DFT results

Compound	Symmetry	System	Functional	Remark	Result	observed
calcite LuBO<sub>3</sub>	-	ε<sub>biax</sub> = -2% in the (0001) plane	DFT-r2SCAN	-	average electron effective mass 0.50 m_0	-
HfZrSi<sub>3</sub>	Cc, No. 9	ε<sub>biax</sub> = -1.2% in the (001) plane	DFT-PBE	-	N(E) within ~0.2 eV of E<sub>F</sub> 0.480 states/eV per atom; strain-induced change in total energy 2.070 meV atom⁻¹; mean in-plane stress (negative in compression) -1.706 GPa	-
Mo<sub>4</sub>S<sub>3</sub>O<sub>5</sub>	-	2D sheet	DFT-PBEsol	-	lowest optical-branch frequency at the BZ center (negative for an imaginary mode) 189.2 cm⁻¹	-
ordered Mg<sub>0.5</sub>Zn<sub>0.5</sub>Te	P3m1, No. 156	-	DFT-PBEsol	-	theoretical band gap E<sub>g</sub> 1.26 eV	-
HfGeO<sub>4</sub>	P-42<sub>1</sub>m, No. 113	-	DFT-r2SCAN	-	elastic constant C<sub>13</sub> 158.8 GPa; elastic constant C<sub>33</sub> 503.9 GPa; elastic constant C<sub>44</sub> 123.3 GPa; ν (Hill average) 0.274; v<sub>L</sub> (polycrystal) 7.027 km/s; speed of sound (shear waves, polycrystal) 3.920 km/s	-
Sn<sub>2</sub>NCl	P-4m2, No. 115	-	PET-OMat-S (machine-learned potential)	-	lowest optical-branch frequency at the BZ center (negative for an imaginary mode) -44.59 cm⁻¹	-
cubic Mg<sub>2</sub>Sn	-	-	DFT-PBEsol	-	bulk modulus B 45 GPa	bulk modulus = 41 GPa
HfSnSe2Te2	Pm	+1.2% biaxial strain in the (100) plane	r2SCAN+D3(BJ)	-	N(E) within ~0.2 eV of E<sub>F</sub> 0.213 states/eV per atom; strain-induced change in total energy 2.775 meV atom⁻¹; mean in-plane stress (negative in compression) 1.207 GPa	-
NiAs-type TiAs	P6<sub>3</sub>/mmc, No. 194	-	PET-OMAD-S (machine-learned potential)	without LO-TO splitting	highest phonon wavenumber at q = 0 (without LO–TO splitting) 280 cm⁻¹	-
Zr<sub>5</sub>Al<sub>2</sub>C<sub>3</sub>	R-3m, No. 166	-	vdW-DF-cx	-	N(E) within ~0.2 eV of E<sub>F</sub> 0.299 states/eV per atom	-
ordered GaSe<sub>0.5</sub>S<sub>0.5</sub>	P-6m2, No. 187	2 GPa	HSEsol	-	theoretical band gap E<sub>g</sub> 1.72 eV	-
Sb<sub>2</sub>Te<sub>3</sub>	-	2D sheet	DFT-HSE06	-	IP 5.34 eV	-
TaNbMo<sub>3</sub>	Cm, No. 8	uniaxially strained by +1% along [010]	DFT-PBEsol	-	cell parameter a 10.04 Å; lattice parameter b 3.208 Å; cell parameter along the c axis 7.079 Å; D<sub>calc</sub> 11.51 g/cm3; ⟨d<sub>NN</sub>⟩ 2.739 Å; shortest bond length from Ta to its first coordination sphere 2.755 Å	-
Li<sub>2</sub>ZrMoO<sub>6</sub>	R3, No. 146	-	PET-OMat-S (machine-learned potential)	-	cell volume per atom 11.0 Å3/atom	-
SnReS<sub>2</sub>Se<sub>2</sub>	P3m1, No. 156	-3% equibiaxial strain in (0001), other strain components zero	r2SCAN+D3(BJ)	-	⟨d<sub>NN</sub>⟩ 2.522 Å; shortest bond length from S to its first coordination sphere 2.393 Å; maximum first-shell bond length around sulfur 2.538 Å	-
LuInGa<sub>2</sub>O<sub>6</sub>	R3, No. 146	ε<sub>biax</sub> = -1.6% in the (0001) plane	PBEsol+D3	-	theoretical band gap E<sub>g</sub> 2.52 eV	-